Co$_{10}$AlB$_3$ [Fm$\bar{3}$m, No. 225] | r2SCAN | Bader partial charge averaged over Co sites: -0.05 e | Bader partial charge averaged over Al sites: 1.96 e | Bader partial charge averaged over B sites: -0.50 e
TiSiTe3 [R-3] | r²SCAN+rVV10 | absolute value of the spin moment μ$_S$ at the Ti site (SOC included): 0.82 μ_B
Sr2ZrSnO6 [P21/c] | HSE06 | theoretical band gap: 5.9 eV
CoAuSe2 [R-3m] | r2SCAN | λ at the reflectance dip: 410 nm | reflectivity at the dip: 35 %
Pd3Zn2Si [Cmmm] | r2SCAN | 450 nm reflectance: 33 % | 550 nm reflectance: 54 % | 633 nm reflectance: 74 % | 650 nm reflectance: 77 %
Sr2GaSnN [P21/m] | r²SCAN+rVV10 | n(Ga 4s) per atom summed over filled states: 1.1 | E$_F$-referenced center of mass of the occupied Ga 4s partial DOS: -7.15 eV | n(Ga 4p) per atom summed over filled states: 1.9 | E$_F$-referenced center of mass of the occupied Ga 4p partial DOS: -3.53 eV | n(Sn 5s) per atom summed over filled states: 1.5 | E$_F$-referenced center of mass of the occupied Sn 5s partial DOS: -7.27 eV
ZrTi$_2$Co [P4/mmm, No. 123] | r2SCAN | mean atoms-in-molecules (AIM) basin volume for Zr: 21.2 Å^3 | mean atoms-in-molecules (AIM) basin volume for Ti: 13.2 Å^3 | mean atoms-in-molecules (AIM) basin volume for Co: 18.8 Å^3
Ca$_2$AgSn [P4/mmm, No. 123] | r2SCAN | small-sphere absorption in water over the 400–700 nm range: 27 μm²/μm³ | small-sphere absorption in water over the 700–1350 nm range: 5.5 μm²/μm³
LaNpO5 [C2/c] | r2SCAN | m$_h$* (∥ c): 0.98 m_e | hole eff. mass (b direction): 1.2 m_e | hole effective mass perpendicular to the bc plane: 9.4 m_e
Tl3BiPu2S6 [C2/m] | r²SCAN+rVV10 shifted to the HSE06 gap | static refractive index n(0): 2.80 | high-frequency dielectric constant: 7.83 | index of refraction at 589 nm: 3.04 | static electronic birefringence: 0.057 | double refraction for 589 nm light: 0.142 | direct optical absorption onset E$_{onset}$ at 1 μm⁻¹: 1.91 eV
MoO$_2$Cl$_2$·H$_2$O [Pmn2$_1$, No. 31] | r²SCAN + spin-orbit coupling | valence-band spin splitting: 0.00 meV | spin-orbit-induced spin splitting in the conduction band: 5 meV
La$_3$RhIn$_3$Sn$_2$ [P$\bar{6}$2m, No. 189] | r2SCAN | theoretical band gap in the presence of spin-orbit coupling: 0.00 eV
Li$_3$AtBr$_2$ [Cc, No. 9] | r²SCAN shifted to the HSE06 gap + spin-orbit coupling | direct optical absorption onset E$_{onset}$ at 1 μm⁻¹: 4.13 eV | theoretical optical absorption onset relative to E$_g$: 0.07 eV | direct optical absorption onset E$_{onset}$ at 10 μm⁻¹: 5.06 eV | α$_{dir}$(589 nm): 0.00 per μm | photovoltaic efficiency limit of a 0.5 μm film from direct optical transitions: 0.0 %
Ba$_7$I$_2$Br$_{12}$ [P$\bar{6}$, No. 174] | r²SCAN+rVV10 | pressure coefficient of the band gap dE_g/dP: -40.3 meV/GPa | theoretical band-gap deformation potential dE_g/d ln V: 1.19 eV | theoretical slope of the minimum direct gap vs. ln(V/V$_0$): 1.19 eV | bulk modulus (K): 29.5 GPa
Ti2NbSi [P4/mmm] | r2SCAN | unscreened free-electron (Drude) plasma energy: 4.38 eV | minimum unscreened plasma energy over polarizations: 4.22 eV | lowest plasmon energy ħω_pl: 18.79 eV | plasmonic quality factor −ε$_1$/ε$_2$ at 633 nm: 0.05 | opaque-surface solar absorptance α$_{sol}$: 40 % | daylight transmittance of a 10 nm film: 18 %
Sm$_2$ZrS$_5$ [Pnma, No. 62] | r2SCAN | n(Sm 5d) per atom summed over filled states: 1.8 | n(Zr 4d) per atom summed over filled states: 2.6 | n(S 3p) per atom summed over filled states: 4.7 | centroid of the occupied S 3p PDOS (E$_{VBM}$ = 0): -2.50 eV